{"compound": "(11-20) Ge₅SSe₂Te₂ surface", "space_group": "R3m", "system": "8.0 Å film", "method": "LAK", "remark": "doubtful: it includes the strain energy of another functional's geometry", "surface energy [J/m²]": 0.01}
{"compound": "(010) Al₂Au₂EuK surface", "space_group": "Cm", "system": "9.7 Å film", "method": "PBE", "surface energy [J/m²]": 0.57}
{"compound": "high-temperature clinoenstatite (MgSiO3)", "space_group": "C2/c", "system": "(001) surface, 7.4 Å film", "method": "PET-OMat-S (machine-learned potential)", "surface energy [J/m²]": 1.23}
{"compound": "(100) SnNiCu₂ surface", "space_group": "Ama2", "system": "6.5 Å film", "method": "PBE", "surface energy [J/m²]": 1.00}
{"compound": "zinc-blende TiC", "space_group": "F-43m", "system": "(110) surface, 11.6 Å film", "measured": "TiC (Fm-3m): mean surface energy = 1.19 J/m² (polycrystal)", "method": "LAK", "remark": "doubtful: it includes the strain energy of another functional's geometry", "surface energy [J/m²]": 2.08}
{"compound": "RhPt", "space_group": "P4/mmm", "system": "(110) surface, 3.8 Å film", "method": "revPBE", "remark": "doubtful: it includes the strain energy of another functional's geometry", "surface energy [J/m²]": 1.86}
{"compound": "(100) CaBGeP surface", "space_group": "P4/nmm", "system": "6.0 Å film", "method": "PBEsol", "surface energy [J/m²]": 0.83}
{"compound": "(100) tetragonal zirconia surface", "system": "10.8 Å film", "measured": "ZrO2 (tetragonal, P42/nmc): mean surface energy = 0.9 J/m² (nanostructure, surface enthalpy, nanocrystalline samples, area from XRD crystallite size, oxide melt solution calorimetry)", "method": "PBEsol", "surface energy [J/m²]": 1.17}
{"compound": "(101) ThCr2Si2-type Ru₂BaAs₂ surface", "system": "4.0 Å film", "method": "PBEsol", "remark": "doubtful: it includes the strain energy of another functional's geometry", "surface energy [J/m²]": 1.46}
{"compound": "Hf4CN3", "space_group": "C2/m", "system": "(010) surface, 8.1 Å film", "method": "PBE", "surface energy [J/m²]": 2.96}
{"compound": "(101) cadmium indium selenide surface", "space_group": "I-42m", "system": "10.6 Å film", "method": "revTPSS", "remark": "doubtful: it includes the strain energy of another functional's geometry", "surface energy [J/m²]": 0.40}
{"compound": "(001) VHfSe₄ surface", "space_group": "P2₁/c", "system": "11.9 Å film", "method": "r²SCAN", "remark": "doubtful: it includes the strain energy of another functional's geometry", "surface energy [J/m²]": 0.62}
{"compound": "(110) zinc blende aluminum phosphide surface", "system": "13.5 Å film", "method": "PBE", "surface energy [J/m²]": 0.89}
{"compound": "(0001) SnCu₃ surface", "space_group": "P6₃/mmc", "system": "6.5 Å film", "method": "PBE", "surface energy [J/m²]": 0.92}
{"compound": "hexagonal La2O3", "space_group": "P-3m1", "system": "(0001) surface, 6.0 Å film", "method": "PBEsol", "surface energy [J/m²]": 0.77}
{"compound": "(100) AlGa₂As₃ surface", "space_group": "Imm2", "system": "6.1 Å film", "method": "rSCAN", "remark": "doubtful: it includes the strain energy of another functional's geometry", "surface energy [J/m²]": 0.80}
{"compound": "(100) Cs₃BrI₂ surface", "space_group": "Cmmm", "system": "15.7 Å film", "method": "MACE-MPA-0 (machine-learned potential)", "surface energy [J/m²]": 0.14}
{"compound": "(010) orthorhombic zinc silicon nitride surface", "space_group": "Pna2₁", "system": "6.3 Å film", "method": "PBE", "surface energy [J/m²]": 1.88}
{"compound": "(100) Ag₂Mo₃ surface", "space_group": "C2/m", "system": "13.6 Å film", "method": "r2SCAN+SOC", "remark": "doubtful: it includes the strain energy of another functional's geometry", "surface energy [J/m²]": 2.60}
{"compound": "(110) full-Heusler Ni₂MnGe surface", "system": "8.1 Å film", "method": "LDA", "remark": "doubtful: it includes the strain energy of another functional's geometry", "surface energy [J/m²]": 1.82}
{"compound": "(11-20) In₂PSb surface", "space_group": "P3m1", "system": "8.7 Å film", "method": "PBE", "remark": "doubtful: it includes the strain energy of another functional's geometry", "surface energy [J/m²]": 0.27}
{"compound": "AuCu3Sn4", "space_group": "P-3m1", "system": "(10-10) surface, 7.4 Å film", "method": "PBEsol", "remark": "doubtful: it includes the strain energy of another functional's geometry", "surface energy [J/m²]": 0.96}
{"compound": "(11-20) SnCdSb₂ surface", "space_group": "P3m1", "system": "9.2 Å film", "method": "PET-OMat-S (machine-learned potential)", "surface energy [J/m²]": 0.28}
{"compound": "(11-20) Al₃GaAs₄ surface", "space_group": "R3m", "system": "8.0 Å film", "method": "PBE+D3", "remark": "doubtful: it includes the strain energy of another functional's geometry", "surface energy [J/m²]": 0.90}
{"compound": "HfZr", "space_group": "P-6m2", "system": "(11-20) surface, 16.1 Å film", "method": "PBE", "surface energy [J/m²]": 1.74}
{"compound": "AgBiAsI", "space_group": "P3m1", "system": "(11-20) surface, 6.4 Å film", "method": "WC", "remark": "doubtful: it includes the strain energy of another functional's geometry", "surface energy [J/m²]": 0.45}
{"compound": "(11-20) wurtzite cadmium sulfide surface", "space_group": "P6₃mc", "system": "4.1 Å film", "method": "PET-MAD-S 1.6 (machine-learned potential)", "surface energy [J/m²]": 0.38}
{"compound": "(010) AlGa₄As₄Sb surface", "space_group": "Cm", "system": "8.1 Å film", "method": "r2SCAN+rVV10", "remark": "doubtful: it includes the strain energy of another functional's geometry", "surface energy [J/m²]": 0.81}
{"compound": "Cs2SiF6", "space_group": "Fm-3m", "system": "(110) surface, 12.5 Å film", "method": "PBEsol", "surface energy [J/m²]": 0.15}
{"compound": "InAlAsP", "space_group": "P3m1", "system": "(11-20) surface, 6.2 Å film", "method": "PET-OMat-S (machine-learned potential)", "surface energy [J/m²]": 0.59}
{"compound": "In3GaAlP5", "space_group": "R3m", "system": "(11-20) surface, 8.1 Å film", "method": "PBEsol", "surface energy [J/m²]": 0.71}
{"compound": "(100) GeSc₂SeTe₃ surface", "space_group": "Imm2", "system": "11.6 Å film", "method": "LDA", "remark": "doubtful: it includes the strain energy of another functional's geometry", "surface energy [J/m²]": 0.25}